First-principles data

Q: What does r²SCAN give for HgCu₂GeS₄ (No. 40)?
A: The heat of formation is -0.28 eV/atom.

Q: What does r²SCAN give for NaZnCoH6 (P312)?
A: The heat of formation is -0.13 eV/atom.

Task: estimate the PET-MAD-S 1.6+D3(BJ) (machine-learned potential) result for Ba2SrMgS4 (P2/m).
Answer: heat of formation -2.26 eV/atom

Q: What does RPA@r2SCAN give for CaBa₂Se₃ (No. 164)?
A: The heat of formation is -2.32 eV/atom.

Q: What does HSE06 give for WCa₂SrN₄ (No. 31)?
A: The heat of formation is -1.07 eV/atom.

Task: estimate the r²SCAN result for ZnTi₂O (No. 63).
Answer: heat of formation -1.47 eV/atom

Task: estimate the PBEsol result for Ir7Sn (Fm-3m).
Answer: heat of formation 0.02 eV/atom

Q: What does RPA@PBEsol give for Al₂Co₃Nb (No. 123) (remark: doubtful: it includes the strain energy of another functional's geometry)?
A: The heat of formation is -0.36 eV/atom.

Q: What does vdW-DF2 give for CrTi₃CN (No. 38) (remark: doubtful: it includes the strain energy of another functional's geometry)?
A: The heat of formation is -0.75 eV/atom.

Task: estimate the SevenNet-0 (machine-learned potential) result for Ag₃Nb (No. 221).
Answer: heat of formation 0.34 eV/atom

Task: estimate the RPA@r2SCAN result for InCu₆Pt (No. 187).
Answer: heat of formation -0.10 eV/atom

Q: What does PBEsol give for SnInCu₂ (No. 26)?
A: The heat of formation is 0.01 eV/atom.

Q: What does optB88-vdW give for PdCuSc₃ (No. 10) (remark: doubtful: it includes the strain energy of another functional's geometry)?
A: The heat of formation is -0.41 eV/atom.

Q: What does rev-vdW-DF2 give for NiV (No. 221)?
A: The heat of formation is 0.02 eV/atom.

Task: estimate the HSE06 result for Nb₂W₂CN (No. 156) (remark: doubtful: it includes the strain energy of another functional's geometry).
Answer: heat of formation -0.36 eV/atom

Q: What does PET-OMAD-S (machine-learned potential) give for Pd₂HfSe₆ (No. 12) (remark: doubtful: it includes the strain energy of another functional's geometry)?
A: The heat of formation is -0.58 eV/atom.

Task: estimate the PBEsol result for ZrTiPt10P2 (I4/mmm).
Answer: heat of formation -0.76 eV/atom

Q: What does PET-OMAD-S (machine-learned potential) give for ZnAgTe₂ (No. 39)?
A: The heat of formation is -0.11 eV/atom.

Task: estimate the PBEsol result for Ni3AuSn2 (P6/mmm) (P6/mmm order with 33% unlike pairs).
Answer: heat of formation -0.18 eV/atom

Q: What does r²SCAN give for Zr₂Ba₂N₅ (No. 123)?
A: The heat of formation is -0.99 eV/atom.

Q: What does LDA give for AlAu₂Zr (No. 194)?
A: The heat of formation is -0.63 eV/atom.

Task: estimate the PET-MAD-S 1.6 (machine-learned potential) result for AlRuMg (No. 38).
Answer: heat of formation -0.33 eV/atom

Q: What does HSE06 give for Mn3Fe2Pt (P3m1) (remark: not the ground state; doubtful: it includes the strain energy of another functional's geometry)?
A: The heat of formation is 0.04 eV/atom.

Q: What does LDA give for AlYSc₂N₄ (No. 99) (remark: doubtful: it includes the strain energy of another functional's geometry)?
A: The heat of formation is -1.86 eV/atom.